Task: estimate the DFT-r2SCAN result for YZrNi2 (P21/m).
Answer: atomic volume 18.2 Å³ per atom

Q: What does DFT-r2SCAN give for Ag2Ga (P-62m, #189)?
A: The formation enthalpy is -0.01 eV/atom.

Task: estimate the DFT-HSE06 result for AlGeTe (P-3m1, #164).
Answer: computed bandgap 1.22 eV

Q: What does DFT-r2SCAN give for Ta2SbO6F3 (P-3c1, #165)?
A: The D_calc is 6.31 g/cm³, the formation energy with respect to competing phases is -21 meV/atom and the crystal binding energy relative to isolated atoms is 5.97 eV/atom.

Task: estimate the DFT-r2SCAN result for HfTi2C (Cmmm, #65).
Answer: formation enthalpy -0.50 eV/atom

Q: What does DFT-HSE06 give for Tl3TaO4 (P63, #173)?
A: The computed bandgap is 3.61 eV.

Q: What does r2SCAN+U give for Li4HfTiO6 (C2, #5)?
A: The bulk modulus B_0 is 106 GPa.

Task: estimate the r2SCAN+rVV10 result for BaSrSb (I4/mmm, #139).
Answer: formation enthalpy -1.12 eV/atom

Q: What does DFT-HSE06 give for PtSbAs (Pbca, #61)?
A: The computed bandgap is 0.25 eV.

Task: estimate the DFT-r2SCAN result for MgCo8CdB8 (P21/m, #11).
Answer: formation enthalpy -0.22 eV/atom

Task: estimate the DFT-r2SCAN result for CrB-type zirconium monosilicide.
Answer: D_calc 5.62 g/cm³, formation energy with respect to competing phases -103 meV/atom, crystal binding energy relative to isolated atoms 6.15 eV/atom and electronic density of states at the Fermi level N(E_F) 0.24 per eV per atom
In experiments on ZrSi (phase not stated), the density is 5.65 g/cm³ (X-ray).

Task: estimate the DFT-r2SCAN result for YWO4 (P-1, #2).
Answer: atomic volume 13.1 Å³ per atom

Q: What does DFT-r2SCAN give for the (111) facet of TaSbO5 (Cc, #9) (remark: may be polar)?
A: The surface energy σ is 1.26 J m⁻².

Q: What does SCAN give for Ba3SiTe3Se2 (P4212, #90)?
A: The D_calc is 5.17 g/cm³.

Task: estimate the DFT-r2SCAN result for Mg5PtV12O36 (P-1, #2).
Answer: magnetic moment 0.00 μ_B/atom

Task: estimate the r2SCAN+rVV10 result for Zr2O2SeS (P4/nmm).
Answer: atomic volume 14.3 Å³ per atom

Task: estimate the DFT-r2SCAN result for the (100) facet of Hf3TaOs2N (Fd-3m, #227).
Answer: surface energy σ 2.90 J m⁻²

Q: What does band alignment in G0W0 (on r2SCAN's bands) give for the (101) surface of CaAlGeN3 (P21)?
A: The quasiparticle ionisation energy (IE) from G_0W_0 is 6.44 eV and the EA (G0W0) is 1.37 eV.

Task: estimate the DFT-r2SCAN result for CoPt2Sn3Te3 (Pca21, #29).
Answer: magnetic moment 0.00 μ_B/atom

Task: estimate the DFT-r2SCAN result for Ag3TaTe4 (I-42m, #121).
Answer: r2SCAN-calculated ε_inf 10.71

Q: What does DFT-HSE06 give for AgAl5Se4S4 (F-43m, #216)?
A: The computed bandgap is 1.02 eV.

Q: What does DFT-r2SCAN give for PbSn2O6 (P42/mnm, #136)?
A: The computed bandgap is 0.66 eV.

Task: estimate the DFT-r2SCAN result for Sc2Nb2AlC2Cl (P-6m2, #187).
Answer: degree of elongation of the equilibrium particle shape 1, flatness of the equilibrium crystal habit 3.29, Wulff area fraction of the main facet family 64 %, surface energy weighted by Wulff facet area fractions 0.96 J m⁻², formation energy of a 5 nm nanoparticle -0.835 eV/atom and sphericity of the equilibrium crystal shape 0.71

Q: What does DFT-r2SCAN give for the (001) facet of Hf7OsO16 (P1, #1) (remark: may be polar)?
A: The surface energy σ is 1.51 J m⁻².